Simulation summary

intermetallic Ag3Zn2Ga2 (space group C2/m, no. 12) was studied in r2SCAN, where its imaginary dielectric function ε_2 (interband only) at 0.5 eV equals 94, its imaginary dielectric function ε_2 (interband only) at 0.75 eV equals 70, its imaginary dielectric function ε_2 (interband only) at 1 eV equals 42, its imaginary dielectric function ε_2 (interband only) at 1.25 eV equals 30, its imaginary dielectric function ε_2 (interband only) at 1.5 eV equals 27 and its imaginary dielectric function ε_2 (interband only) at 2 eV equals 19.
SrZrPd2Sb2 (space group P-3m1) was studied in r2SCAN, where its reflectance at 450 nm equals 40 %, its reflectance at 550 nm equals 41 %, its reflectance at 633 nm equals 47 % and its reflectance at 650 nm equals 46 %.
Within r2SCAN, intermetallic Mg6Pt (space group Cmcm, no. 63) is found to have a volume per atom of 20.4 Å^3/atom.
YTiGe (space group P4/nmm) was studied in r2SCAN, where its logarithmic volume derivative of the magnetic moment equals 0.41 and its bulk modulus −V(∂P/∂V) equals 91.8 GPa.
Within r2SCAN, RbOsNbO6 (space group Cm) is found to have a distance between the nearest osmium and oxygen atoms of 1.82 angstrom, a distance between the nearest niobium and oxygen atoms of 1.87 angstrom and a distance between the nearest rubidium and oxygen atoms of 2.99 angstrom.
Within r2SCAN, cobalt indium titanium selenide (CoInTiSe3) (space group P21/m, no. 11) is found to have an electron density-of-states effective mass of 2.7 mₑ, an effective conduction band density of states (300 K) of 1.1e+20 per cm³, a gap to the next-higher conduction band in the same spin channel of 0.03 eV, a hole mass of 2.5 mₑ, a DOS effective mass m*_DOS (holes) of 3.7 mₑ and a N_V (300 K) of 1.8e+20 per cm³.
intermetallic Ba2Ni5Zn12 (space group R-3m, no. 166) was studied in r2SCAN, where its resistivity–mean free path product along the worst axis equals 20.7 ×10⁻¹⁶ Ω m².
intermetallic Sr3AgGa2 (space group Cmmm, no. 65) was studied in r2SCAN, where its distance between the nearest strontium and gallium atoms equals 3.32 angstrom and its distance between the nearest strontium and silver atoms equals 3.36 angstrom.
potassium niobium chloride (KNbCl6) (space group C2/c, no. 15) was studied in r²SCAN+rVV10, where its electron effective mass along [010] equals 2.9 mₑ, its m_e* at 2° from c equals 3.0 mₑ and its electron mass in a direction 2° away from the perpendicular to the b–c plane equals 4.0 mₑ.
strontium calcium lanthanum oxide (Sr2CaLaO4) (space group P2/m, no. 10) was studied in r2SCAN, where its distance between the nearest calcium and oxygen atoms equals 2.46 angstrom, its distance between the nearest lanthanum and oxygen atoms equals 2.49 angstrom and its distance between the nearest strontium and oxygen atoms equals 2.56 angstrom.
Within HSE06, CuNbF6 (space group R-3) is found to have a calculated energy gap of 1.95 eV.
Within r2SCAN, intermetallic LaPtAu11 (space group C2/m, no. 12) is found to have an average QTAIM charge of La of 1.86 e, an average QTAIM charge of Pt of -0.25 e and an average QTAIM charge of Au of -0.15 e.